DFT results

With r2SCAN meta-GGA, we obtain for polar orthorhombic (Pca21) HfO$_{2}$ with Gd on 12.5% of the cation sites and Ta on 12.5% of the cation sites (stress-free, one quasi-random Hf24Gd4Ta4O64 cell, uniform polarization reversal with oxygen crossing the cation planes, through Pbcm) (remark: the same calculation in r2SCAN+rVV10 missed its lab check; real films switch at far lower fields) an intrinsic coercive field from the maximum slope of the switching path, forward of 17.3 MV/cm and an ideal coercive field from the steepest point of the switching energy profile, backward of 17.8 MV/cm.
Calculations on vacancy-compensated Y-doped Pca2₁ ZrO$_{2}$, Y on 6.25% of cation sites and vacancies on 1.56% of O sites ((111) film at +2% biaxial strain, one quasi-random Zr30Y2O63 cell, uniform polarization reversal with oxygen crossing the cation planes, through Pbcm) with GGA-PBEsol (remark: the same calculation in r2SCAN+rVV10 missed its lab check; real films switch at far lower fields) yield an intrinsic coercive field from the maximum slope of the switching path, forward of 17.0 MV/cm and an ideal coercive field from the steepest point of the switching energy profile, backward of 15.7 MV/cm.
Calculations on vacancy-compensated Mg-doped Pca2₁ Hf$_{0.5}$Zr$_{0.5}$O$_{2}$, Mg on 3.12% of cation sites and vacancies on 1.56% of O sites (stress-free, one quasi-random Zr16Hf15MgO63 cell, uniform polarization reversal with oxygen crossing the cation planes, through Pbcm) with r2SCAN meta-GGA (remark: the same calculation in r2SCAN+rVV10 missed its lab check; real films switch at far lower fields) yield an intrinsic coercive field from the maximum slope of the switching path, forward of 16.3 MV/cm and an ideal coercive field from the steepest point of the switching energy profile, backward of 16.3 MV/cm.
Calculations on vacancy-compensated Mg-doped Pca2₁ ZrO$_{2}$, Mg on 3.12% of cation sites and vacancies on 1.56% of O sites ((111) film at 0% biaxial strain, one quasi-random Zr31MgO63 cell, uniform polarization reversal through the tetragonal structure) with GGA-PBEsol (remark: the same calculation in r2SCAN+rVV10 missed its lab check; real films switch at far lower fields) yield an intrinsic coercive field from the maximum slope of the switching path, forward of 8.7 MV/cm and an ideal coercive field from the steepest point of the switching energy profile, backward of 7.1 MV/cm.
Calculations on ZrO$_{2}$ (Pca2₁) doped with Ti at 6.25% of the cation sublattice ((111) film at -1% biaxial strain, one quasi-random Zr30Ti2O64 cell, uniform polarization reversal with oxygen crossing the cation planes, through Pbcm) with r2SCAN meta-GGA (remark: the same calculation in r2SCAN+rVV10 missed its lab check; real films switch at far lower fields) yield an intrinsic coercive field from the maximum slope of the switching path, forward of 13.3 MV/cm and an ideal coercive field from the steepest point of the switching energy profile, backward of 13.3 MV/cm.
With r²SCAN+rVV10, we obtain for polar orthorhombic (Pca21) HfO2 with Sr on 3.12% of the cation sites and compensating vacancies on 1.56% of the O sites ((001) film at 0% biaxial strain, one quasi-random Hf31SrO63 cell, uniform polarization reversal with oxygen crossing the cation planes, through Pbcm) (remark: this method missed its lab check; real films switch at far lower fields) an intrinsic coercive field from the maximum slope of the switching path, forward of 19.0 MV/cm and an ideal coercive field from the steepest point of the switching energy profile, backward of 18.3 MV/cm.
Calculations on vacancy-compensated Sc-doped Pca2₁ Hf$_{0.5}$Zr$_{0.5}$O$_{2}$, Sc on 6.25% of cation sites and vacancies on 1.56% of O sites ((111) film at -2% biaxial strain, one quasi-random Hf15Zr15Sc2O63 cell, uniform polarization reversal through the tetragonal structure) with r²SCAN+rVV10 (remark: this method missed its lab check; real films switch at far lower fields) yield an intrinsic coercive field from the maximum slope of the switching path, forward of 10.1 MV/cm and an ideal coercive field from the steepest point of the switching energy profile, backward of 9.3 MV/cm.
Calculations on wurtzite ZnO with 33.3% Mg on the cation sublattice ((0001) film at -2% biaxial strain, one quasi-random Zn32Mg16O48 cell, uniform polarization reversal through the layered hexagonal structure) with r²SCAN+rVV10 (remark: this method missed its lab check; real films switch at far lower fields) yield an intrinsic coercive field from the maximum slope of the switching path, forward of 35.6 MV/cm and an ideal coercive field from the steepest point of the switching energy profile, backward of 35.1 MV/cm.
Calculations on wurtzite AlN with Li on 4.17% of the cation sites and V on 4.17% of the cation sites (stress-free, one quasi-random Al44Li2V2N48 cell, uniform polarization reversal through the layered hexagonal structure) with r2SCAN meta-GGA (remark: the same calculation in r2SCAN+rVV10 missed its lab check; real films switch at far lower fields) yield an intrinsic coercive field from the maximum slope of the switching path, forward of 25.8 MV/cm and an ideal coercive field from the steepest point of the switching energy profile, backward of 23.9 MV/cm.
With GGA-PBEsol, we obtain for wurtzite AlN with In on 8.33% of the cation sites, with the dopants filling adjacent basal planes in turn (stress-free, Al44In4N48 cell, uniform polarization reversal through the layered hexagonal structure) (remark: the same calculation in r2SCAN+rVV10 missed its lab check; real films switch at far lower fields) an intrinsic coercive field from the maximum slope of the switching path, forward of 30.2 MV/cm and an ideal coercive field from the steepest point of the switching energy profile, backward of 30.3 MV/cm.
With r2SCAN meta-GGA, we obtain for vacancy-compensated Ca-doped Pca2₁ Hf$_{0.5}$Zr$_{0.5}$O$_{2}$, Ca on 3.12% of cation sites and vacancies on 1.56% of O sites ((111) film at 0% biaxial strain, one quasi-random Zr16Hf15CaO63 cell, uniform polarization reversal with the polar and spacer layers swapping roles) (remark: the same calculation in r2SCAN+rVV10 missed its lab check; real films switch at far lower fields) an intrinsic coercive field from the maximum slope of the switching path, forward of 10.4 MV/cm and an ideal coercive field from the steepest point of the switching energy profile, backward of 10.2 MV/cm.
With GGA-PBEsol, we obtain for vacancy-compensated La-doped Pca2₁ Hf$_{0.5}$Zr$_{0.5}$O$_{2}$, La on 6.25% of cation sites and vacancies on 1.56% of O sites (stress-free, one quasi-random Hf15Zr15La2O63 cell, uniform polarization reversal with oxygen crossing the cation planes, through Pbcm) (remark: the same calculation in r2SCAN+rVV10 missed its lab check; real films switch at far lower fields) an intrinsic coercive field from the maximum slope of the switching path, forward of 16.8 MV/cm and an ideal coercive field from the steepest point of the switching energy profile, backward of 17.0 MV/cm.